transition-state theory on HSE06-D3(BJ)//r²SCAN+rVV10 run on OH-terminated amorphous SiO₂ (4.1 OH nm⁻²), bis(1-dimethylamino-2-propoxo)nickel adsorbed on a full inhibitor layer of (dimethylamino)trimethylsilane (bound by SiMe3(NMe2) + H* → SiC3H9* + C2H7N; 2.8 per nm²), less one molecule per cell,, surface cell area 1.45 nm² (remark: not checked against measurements; one patch of a glass that a learned potential made; the slab has a lower form; with estimated vibrations) finished: Arrhenius Ea for molecular desorption at 250 °C = 0.86 eV, log10 of the rate coefficient for molecular desorption in s⁻¹ at 150 °C = 8.8, log10 of the rate coefficient for molecular desorption in s⁻¹ at 250 °C = 10.8, log10 of the rate coefficient for molecular desorption in s⁻¹ at 350 °C = 12.1
transition-state theory on ωB97M-V//r²SCAN+rVV10 run on (1̄11) facet of monoclinic HfO₂ bearing 2.3 terminal and 2.3 bridging hydroxyl (OH) groups per square nanometer, tetrakis(ethylmethylamido)hafnium adsorbed, surface cell area 1.31 nm² (remark: not checked against measurements) finished: Arrhenius Ea for molecular desorption at 250 °C = 2.57 eV, log10 of the rate coefficient for molecular desorption in s⁻¹ at 150 °C = -5.4, log10 of the rate coefficient for molecular desorption in s⁻¹ at 250 °C = 0.5, log10 of the rate coefficient for molecular desorption in s⁻¹ at 350 °C = 4.4, log10 of the rate coefficient for molecular desorption in s⁻¹ at 450 °C = 7.3
transition-state theory on r²SCAN+rVV10 run on bare ruthenium(0001), RuO4 adsorbed on a full inhibitor layer of butyltrihydroxysilane (bound by Si(nBu)(OH)3 → SiC4H11O3* + ½ H2; 5.1 per nm²), surface cell area 1.57 nm² (remark: not checked against measurements; the adsorbed precursor is ionized, so this holds only at about one per cell; with estimated vibrations) finished: Arrhenius Ea for molecular desorption at 250 °C = 0.88 eV, log10 of the pre-exponential factor for molecular desorption in s⁻¹ at 250 °C = 15.4, log10 of the rate coefficient for molecular desorption in s⁻¹ at 150 °C = 4.8, log10 of the rate coefficient for molecular desorption in s⁻¹ at 250 °C = 6.9, log10 of the rate coefficient for molecular desorption in s⁻¹ at 350 °C = 8.2
transition-state theory on optB88-vdW//r²SCAN+rVV10 run on clean c-TaN(100), distorted, MoO2Br2 adsorbed, surface cell area 1.54 nm² (remark: not checked against measurements; its electronic state is in doubt; the ideal slab's distortion is peculiar to this cell) finished: Arrhenius Ea for molecular desorption at 250 °C = 5.87 eV, log10 of the rate coefficient for molecular desorption in s⁻¹ at 150 °C = -50.5, log10 of the rate coefficient for molecular desorption in s⁻¹ at 250 °C = -37.1, log10 of the rate coefficient for molecular desorption in s⁻¹ at 350 °C = -28.0, log10 of the rate coefficient for molecular desorption in s⁻¹ at 450 °C = -21.5
transition-state theory on optB88-vdW//r²SCAN+rVV10 run on pristine (100) surface of TiN, Mo(CO)6 adsorbed on a full inhibitor layer of butyltrihydroxysilane (bound by Si(nBu)(OH)3 → SiC4H11O3* + ½ H2; 5.6 per nm²), less one molecule per cell,, surface cell area 1.78 nm² (remark: not checked against measurements; its electronic state is in doubt; with estimated vibrations) finished: Arrhenius Ea for molecular desorption at 250 °C = 0.69 eV, log10 of the rate coefficient for molecular desorption in s⁻¹ at 150 °C = 8.2, log10 of the rate coefficient for molecular desorption in s⁻¹ at 250 °C = 9.8, log10 of the rate coefficient for molecular desorption in s⁻¹ at 350 °C = 10.8
transition-state theory on optB88-vdW//r²SCAN+rVV10 run on bare tungsten(110), WF6 adsorbed on a full inhibitor layer of aniline (bound by aniline → C6H6N* + ½ H2; 2.7 per nm²), less one molecule per cell,, surface cell area 1.48 nm² (remark: not checked against measurements; with estimated vibrations) finished: Arrhenius Ea for molecular desorption at 400 °C = 2.97 eV, log10 of the rate coefficient for molecular desorption in s⁻¹ at 250 °C = -11.0, log10 of the rate coefficient for molecular desorption in s⁻¹ at 400 °C = -4.6, log10 of the rate coefficient for molecular desorption in s⁻¹ at 550 °C = -0.5
transition-state theory on rev-vdW-DF2//r²SCAN+rVV10 run on bare copper(111), tricarbonyl(trimethylenemethane)ruthenium adsorbed on a full inhibitor layer of butyl(dimethylamino)dimethylsilane (bound by SiMe2(nBu)(NMe2) → SiC8H20N* + ½ H2; 1.3 per nm²), less one molecule per cell,, surface cell area 1.48 nm² (remark: not checked against measurements; with estimated vibrations) finished: Arrhenius Ea for molecular desorption at 250 °C = 0.58 eV, log10 of the rate coefficient for molecular desorption in s⁻¹ at 150 °C = 11.1, log10 of the rate coefficient for molecular desorption in s⁻¹ at 250 °C = 12.5